[r2SCAN+rVV10] fluorinated monoclinic HfO2(-111), with 18.3 F per nm², etch step *HfF4 + *O + HF(g) + HF(g) → *HfF4-F + *O-H + HF(g) (HF splitting its H-F bond over HfF4 and O, with a second HF as the proton's relay), at a site where one Hf atom starts bonded to O at 1.96, O at 1.98, O at 2.22, F at 2.01, F at 2.05, F at 2.14, F at 2.34 Å, 1.31 nm² cell (remark: the surface is metastable, as it has a lower form): Hf-F distance of the newly formed bond in the product = 1.96 Å, O-H distance of the newly formed bond in the product = 1.00 Å